DFT results

Ca2PbCl6 [P-31m]
functional: GGA-PBEsol
calculated E_g^dir: 4.13 eV

LiSr₂BeB₃O₈ [P2₁/c]
functional: r²SCAN
electronic part of the relative permittivity at the r²SCAN level: 2.69

sodium strontium cadmium antimonide Na₂SrCdSb₂ [Pmc2₁]
functional: HSE
calculated VBM–CBM gap: 0.77 eV

Ti₂PTe₂ [R3̄m]
functional: r2SCAN, from the Fermi surface
⟨ω_p⟩: 3.31 eV

lead chloride PbCl₂ [Fm3̄m]
functional: r2SCAN+rVV10
min. optical phonon freq.: 78 cm-1
highest Γ-point phonon frequency including LO–TO splitting: 197 cm-1

sodium platinum hydride NaPt₂H₆ [P4/mmm]
functional: linear response in r2SCAN
electron-phonon coupling constant λ: 0.33

copper telluride CuTe [F4̄3m], compare: structure
functional: DFT-LDA
DFT-LDA bandgap E_g: 0.00 eV

LaIrAs [I41md]
functional: r²SCAN
intraband plasma energy at the r2SCAN level: 3.06 eV
r2SCAN resistivity of a square wire of width 8 nm at 300 K: 123.9 micro-ohm cm
phonon contribution to the resistivity at 77 K (Ziman formula, r2SCAN meta-GGA): 23.95 micro-ohm cm
temperature coefficient of resistivity (TCR) due to electron-phonon scattering at 300 K, calculated with r2SCAN: 0.34 % per K
τ_Drude (300 K, r2SCAN): 4.6 fs
resistivity ratio of the least conductive to the most conductive direction at the r2SCAN level: 1.11